| formula | space group | system | theory | remark | result |
|---|---|---|---|---|---|
| amorphous In-Zn-O with In:Zn = 1:2 | - | O atom (bonded to 3 In; 3.13 Å from the defect) at an O vacancy (charge +2; the missing O was bonded to 2 In and 2 Zn; nearest metals Zn at 2.2 Å, Zn at 2.7 Å, In at 2.8 Å, In at 3.0 Å and Zn at 3.1 Å) | LAK on r2SCAN geometries | such values missed their lab check; a learned potential made the glass | quadrupole coupling C_Q of ¹⁷O 4.25 MHz |
| hexagonal B2Nb | P6/mmm, No. 191 | vacancy-mediated migration of Ti, occupying the Nb lattice site, associated with a missing Nb atom | r2SCAN meta-GGA | - | Bader charge of Ti (in the lowest state) 1.52 e; magnetic moment of Ti (in the lowest state) 0 μB; relaxation volume (in the lowest state) -6.5 Å³; shortest Ti-B distance (in the lowest state) 2.42 Å; shortest Ti-Nb distance (in the lowest state) 3.10 Å |
| AlI3 adsorbed on the CH3O-precovered Al-terminated Al3Ta(110) surface (8.6 CH3O/nm²) | - | 1.4 nm² surface supercell | RPBE//rev-vdW-DF2 | the same calculation in rev-vdW-DF2 missed its lab check on clean surfaces; an adsorbed state may be short-lived; the layer has a lower arrangement that the search missed; it binds differently on the clean surface | change in adsorption energy from the clean surface (positive if weaker) 1.76 eV |
| amorphous indium gallium zinc oxide with an atomic ratio of In:Ga:Zn = 4:1:1 | - | O atom (bonded to 3 In; 3.18 Å from the defect) at interstitial H (charge -1; as H on metal; nearest metals Zn at 1.7 Å, In at 1.8 Å, Ga at 2.8 Å, In at 3.3 Å and In at 3.4 Å) | r2SCAN meta-GGA | not checked against measurements; a learned potential made the glass; usually not the lowest form at this charge; without the cell's charged background, about 0.2 eV higher per unit of positive charge; with the core hole its sign may differ | initial-state O 1s binding-energy shift (relative to its element's mean in the defect-free film) -0.27 eV; initial-state O 1s binding-energy shift (relative to the same atom without the defect) -0.01 eV |
| Al-As bond breaking by OH⁻(aq) in AlAs modeled as an AlCl2(H2O)-AsH2 cluster | - | 1 M etchant, +3 explicit H2O, hydrolytic cleavage | PBE0-D3(BJ)/SMD//B3LYP-D4 | this method missed its lab check; the change with temperature is unreliable; the metal has fewer neighbors than in many solids, so may react far more easily than its film; the metal may hold too few waters; ωB97M-V's barriers on metals are below measured ones | log10 of the Eyring rate per bond in s⁻¹ (80 °C, 1 mol/L of etchant) 6.5 |
| amorphous In-Ga-O with In:Ga = 1:2 | - | In atom (with a share of the trapped electrons; neighbours O at 2.09, 2.22, 2.28 and 2.32 Å; nearest metal In at 2.69 Å; 5.01 Å from the defect) at interstitial H (charge -1; as a hydroxyl; nearest metals Ga at 2.4 Å, Ga at 2.6 Å, In at 2.7 Å, Ga at 2.9 Å and In at 2.9 Å) | LAK on r2SCAN geometries | such values missed their lab check, which had only other elements; a learned potential made the glass; metals trap two of the electrons, and in HSE06 such forms are almost never as stable as charge +1; includes a lasting rearrangement of the glass | quadrupole coupling C_Q of ¹¹⁵In -375 MHz; field-gradient asymmetry η 0.43 |
| bare zinc-blende ZnS(110) | - | etch step CH3Cl(g) → CH3 (on 1 S) + Cl (on 1 Zn) (CH3Cl breaking its C-Cl bond), 1.22 nm² cell | transition-state theory on ωB97M-V//r2SCAN+rVV10 | not checked against measurements | log10 of the rate of crossing the barrier in s⁻¹ (from the gas at 1 Torr, per free site, 25 °C) -10.0; log10 of the rate of crossing the barrier in s⁻¹ (from the gas at 1 Torr, per free site, 250 °C) -4.9; log10 of the rate of crossing the barrier in s⁻¹ (from the gas at 1 Torr, per free site, 600 °C) -2.0; log10 of the rate constant of crossing the barrier in s⁻¹ (from the adsorbed state, 25 °C) -8.7; log10 of the rate constant of crossing the barrier in s⁻¹ (from the adsorbed state, 250 °C) 0.2; log10 of the rate constant of crossing the barrier in s⁻¹ (from the adsorbed state, 600 °C) 4.9 |
| elementary step PF2* + * → PF* + F* on Mo5Si3(110) with Si termination | - | - | r2SCAN+rVV10//rev-vdW-DF2 | not checked against measurements | reaction energy (each species adsorbed separately) 0.08 eV |
| wurtzite InN | - | Ti at the In position, defect charge +1, conc. 1E20 cm-3, w/o free-carrier scattering, directional avg. | r2SCAN + T-matrix and Boltzmann transport | this method missed its lab check on dopants that give free carriers; the defect's scattering is probably a little low | reduction of the lattice thermal conductivity at 300 K 42 %; added thermal resistivity at 300 K 6.3 m K/kW |
| rutile O2Sn | P42/mnm, No. 136 | Rh at the Sn position, charge 0, spin 1/2, about D2h symmetry, nucleus: Sn with 6 O at 2.05 to 2.10 Å, 3.7 Å from the atom with the most spin, mean of 4 alike | PBEsol on HSE06 geometries | the isotropic part lacks core polarization | isotropic ¹¹⁹Sn hyperfine coupling a 44.0 MHz; axial ¹¹⁹Sn hyperfine coupling b (A∥ = a + 2b) 0.85 MHz |
| unsupported single-layer h-BN containing one N monovacancy (V_N) with a single F atom on it | - | penetration transition state, optimized defect has two distinct faces, one denoted upper | r2SCAN+rVV10 | - | height above the sheet's mid-plane -0.02 Å; Bader charge of F -0.89 e; magnetic moment in the PAW sphere of F 0.00 μB; shortest distance from the guest F to the sheet's B 1.40 Å; largest displacement of an atom of the sheet 0.76 Å; deformation energy of the sheet 2.25 eV |
| reactant complex of the gas-phase ligand exchange NiCp(NO) + AlH3 → NiH(NO) + AlH2Cp | - | singlet state | PBE0-D3(BJ)//ωB97X-D3(BJ) | not checked against measurements; spin-contaminated | enthalpy at 298 K relative to the separated reactants -28.6 kJ/mol |
| gas-phase reaction WCl5(NH3) → WCl5 + NH3 | - | - | a collision-limit estimate on PBE0-D3(BJ) | not checked against measurements; spin-orbit coupling is treated only roughly | log10 of an upper bound on the high-pressure rate constant in s⁻¹ (200 °C) 5.0; log10 of an upper bound on the high-pressure rate constant in s⁻¹ (300 °C) 7.1; log10 of an upper bound on the high-pressure rate constant in s⁻¹ (400 °C) 8.6 |
| HCl* to Cl* + H* step over Al-terminated D023 ZrAl3(110) | - | - | optB88-vdW//rev-vdW-DF2 | the same calculation in rev-vdW-DF2 missed its lab check | activation barrier from the adsorbed reactant 0.10 eV; energy of the transition state relative to the gas-phase reactant -0.19 eV |
| gaseous SbCl2(NEtMe) | - | name: dichloro(ethylmethylamido)antimony | B2GP-PLYP-D3(BJ)//ωB97X-D3(BJ) | not checked against measurements | vertical ionization energy 8.68 eV; adiabatic electron affinity 1.43 eV; anion vertical detachment energy 2.75 eV |
| an extra Fe atom in fluorosilicate glass (SiOF) with 7% F | - | charge +1, mean over cells | r2SCAN+rVV10 on r2SCAN geometries | not checked against measurements; the glass is a bond-switching model | barrier to migrate 10 Å from its lowest site 0.57 eV |
| zinc-blende AsGa | - | Cr at the Ga position, charge -1, spin 2, about Cs symmetry, nucleus: As with 3 Ga at 2.41 to 2.44 Å and 1 Cr at 2.49 Å, 2.49 Å from the atom with the most spin, mean of 2 alike | r2SCAN on HSE06 geometries | - | quadrupole coupling eQVzz/h of ⁷⁵As -96.1 MHz; net spin on the atom (in its Voronoi cell) -0.026 electrons |
| dissociation of adsorbed SiH3Cl into SiH3* and Cl* on Si-terminated WSi2(112) (tetragonal phase) bearing 9.6 CO per nm² | - | 1.24 nm² surface supercell | RPBE//rev-vdW-DF2 | the layer has a lower arrangement that the search missed; the surface itself rearranges; counts from the reactant's rearranged layer; the top may be too high, as its layer is in a higher form than the reactant's; the search may have missed a lower arrangement of the layer; may include a further rebuilding of the surface; the layer is metastable | energy of the transition state relative to the gas-phase reactant 2.59 eV |
| amorphous In-Ga-O with In:Ga = 1:1 | - | O atom (bonded to 2 In and 1 Ga; 3.93 Å from the defect) at interstitial H (charge -1; as H on metal; nearest metals In at 1.8 Å, Ga at 2.9 Å, Ga at 3.0 Å, Ga at 3.2 Å and Ga at 3.3 Å) | r2SCAN meta-GGA | such values missed their lab check; a learned potential made the glass; usually not the lowest form at this charge | quadrupole coupling C_Q of ¹⁷O 2.69 MHz; field-gradient asymmetry η 0.55 |
| rhombohedral GaInO4Zn | R3m, No. 160 | Au at the Zn position, ordered model, q = +1, n_def = 1×10²⁰ cm⁻³, without phonon-carrier scattering | PBEsol (partly with r2SCAN force constants) + T-matrix and Boltzmann transport | the same calculation in r2SCAN missed its lab check on dopants that give free carriers; the real, disordered material conducts heat much less well | mean phonon-defect scattering rate from the mass change alone (1.5 THz) 6.0 ns⁻¹ |
| amorphous In-Ga-Zn oxide (In:Ga:Zn = 3:1:2) | - | O atom (bonded to 2 In and 1 Ga; 2.79 Å from the defect) at interstitial H (charge -1; as a hydroxyl; nearest metals Ga at 2.3 Å, In at 2.6 Å, In at 2.8 Å, In at 2.8 Å and Ga at 3.0 Å) | HSE06 on r2SCAN geometries | such values missed their lab check; a learned potential made the glass; it may ionize in a larger cell; metals trap two of the electrons, and in HSE06 such forms are almost never as stable as charge +1 | quadrupole coupling C_Q of ¹⁷O 4.55 MHz |
| (0001)-oriented β-Si3N4 covered by OH and NH species at respective areal densities of 6.0 and 6.0 per nm² | - | etch step (*N)2(*NH)Si(OH) + HF(g) + NH3(g) → (*N)(*NH)SiF(OH) + *NH + NH3(g) (HF breaking the Si-N back bond (to *N), with NH3 as the proton's relay), 1.50 nm² supercell | r2SCAN+rVV10 | not checked against measurements; the surface is metastable, as it has a lower form | reaction energy (from the separated reactants to the separated products) -0.15 eV; reaction energy (from the separated reactants to the separated products, at the best site found) -0.35 eV; reaction energy (from the separated reactants to the adsorbed products, before desorption) -0.51 eV |
| first intermediate in the aqueous cleavage of the Si-O bond of SiF3-OAl(OH)2(H2O) (a cluster model of a silicate of Al) by water (helped by H3PO4) | - | 3 further explicit waters, etchant at 1 mol/L, associative path; at this point: adduct | B3LYP-D4/C-PCM | - | Si-O distance (bond to the leaving group) 1.608 Å |
| amorphous indium gallium zinc oxide with an atomic ratio of In:Ga:Zn = 2:1:1 | - | O atom (bonded to 3 In; 3.67 Å from the defect) at two interstitial H from a split H2 (charge 0; as one H on metal and a hydroxyl; the metals nearest to either H are In at 1.7 Å, Zn at 2.5 Å, Ga at 2.6 Å, In at 2.6 Å and Ga at 3.0 Å) | LAK on r2SCAN geometries | such values missed their lab check; a learned potential made the glass; the structure isn't a minimum in HSE06 | quadrupole coupling C_Q of ¹⁷O 5.28 MHz |
| fluorosilicate glass (SiOF) with 7% F (modelled as Si36F8O68) | - | reaction Si-F + H2S → Si-SH + HF of one molecule with one Si-F bond, at one 1.58 Å bond picked as typical, with the attacked Si bonded to F at 1.58, O at 1.61, O at 1.61 and O at 1.61 Å, and the leaving F to 1 Si | r2SCAN+rVV10 | barely checked against measurements; the glass is a bond-switching model; probably about 0.2 eV too low, to judge by coupled cluster on molecules | transition-state energy (relative to the free gas and the empty glass) 1.76 eV; activation barrier (from the molecule's lowest state beside the bond) 1.02 eV |
| Li_Ru in a-Ru50Zr50 | - | averaged over sites | PBEsol on r2SCAN geometries | not checked against measurements; a learned potential made the glass; sites were chosen for an easy hop of the host's atom | binding energy to a neighbouring Ru vacancy (positive if they attract) -0.12 eV |
| dissociation step *Rh(CH2CHCH2)(CO) → *Rh(CH2CHCH2) + *CO on the (100) facet of Rh | - | - | r2SCAN+rVV10//rev-vdW-DF2 | this method puts whole depositions too far uphill | reaction energy (each species adsorbed separately) 0.02 eV |
| Ag | Fm-3m | In-Mn pair (In on Ag's site and Mn on Ag's site), 108-site supercell, 4.11 Å apart, on lattice sites 4.11 Å apart, sharing 4 host neighbours | r2SCAN meta-GGA | - | shortest Mn-Ag distance 2.89 Å; displacement of Mn off the lattice site 0.00 Å |
| H interstitial near the amorphous La2O3/amorphous SiO2 interface | - | site in a-La2O3 at 1.8 Å from interface no. 2, bound to 1 O in the +1 state and to 3 La in the -1 state | HSE06 hybrid DFT | one site in one model; includes a wider rearrangement of the stack; not converged with the cell's size; this method missed its lab check | transition level above valence band of amorphous La2O3 (+1/-1) 2.95 eV; transition level below conduction band of amorphous La2O3 (+1/-1) 1.78 eV; transition level above valence band of amorphous SiO2 (+1/-1) 5.08 eV; transition level below conduction band of amorphous SiO2 (+1/-1) 2.39 eV |
| amorphous Zn2SiO4 | - | reaction Zn-O + HF → Zn-F + H-O of one molecule with one Zn-O bond, at one 1.95 Å bond picked as typical, with the attacked Zn bonded to 4 O, and the leaving O to 1 Si and 2 Zn at angles of 109° and 135° to the bond | r2SCAN+rVV10 | this method missed its lab check on reaction energies; a learned potential made the glass; other bonds change too; the search is unsure in glasses with a metal; the attacked bond doesn't fully break | reaction energy (from the free gas and the empty glass, negative if favourable) 0.24 eV |
| F adatom on Al-terminated Ni2Al3(10-11) | - | - | rev-vdW-DF2 | - | zero-point energy change on adsorption 0.04 eV; net Bader charge on the adsorbate -0.97 e; work function change on adsorption (one adsorbate per 1.21 nm²) 0.09 eV; highest harmonic wavenumber of the adsorbate 361 cm-1 |
| C substituting for Si at the Σ3 (111)[1-10] symmetric tilt grain boundary in diamond-cubic Si | - | defect charge 0, 1 atom per 1.16 nm² of GB plane | r2SCAN meta-GGA | not checked against measurements | segregation energy from a substitutional site in bulk Si (negative if bound) (most stable site) 0.16 eV |